Calculated properties

compound; symmetry; case; method; calculated band gap [eV]; experiment
C10H8N2S; P-1; external pressure of 3 GPa; HISS; 4.15; -
Al5As3Se3; Pmm2; external pressure of 0.5 GPa; rev-vdW-DF2; 1.26; -
Au7Al; Fm-3m; -; GGA-PBEsol; 0.00; -
BaAu2Si; P63/mmc; lattice fixed to that of BaNi2Si; LDA; 0.00; -
PbSn2S3; P-3m1; -2.25% [1-100] uniaxial strain, lateral dimensions fixed; HSE; 0.00; -
gupeiite (Fe3Si); -; -2.4% strain applied along the [001] axis; LDA (VWN); 0.00; unstrained Fe3Si (Fm-3m): band gap 0 eV (metallic, no gap)
ordered Ba0.25Sr0.75ZrO3; P-42m; -; CAM-B3LYP; 8.31; -
TiNbSb; I4mm; -; HSE; 0.00; -
Hf2ZrSn2Se10; P-3m1; -; rev-vdW-DF2; 0.29; -
InAl5As5Sb; Cm; lattice fixed to that of InAl5P5Sb; HSE; 1.47; -
Sn7Ge7Si2; P3m1; -; MS2; 0.00; -
Sc5Co4Ga; P4/mmm; +0.8% strain applied along the [100] axis; r²SCAN; 0.00; -